[r2SCAN] CoMnN2 [I-42d]: volumetric mass density = 5.74 g/cm3, E_compound − E_competing phases = 52 meV atom⁻¹, cohesive energy = 4.63 eV per atom, electronic DOS g(E_F) = 0.27 per eV per atom
[PBE] Ba3 Cl1 Sc1 Se4 [#140]: E_f = -2.04 eV per atom